Computed values

r2SCAN+rVV10 gives KNaMgCl4 (space group P2_1/m) an enthalpy of formation of -2.2 eV atom⁻¹.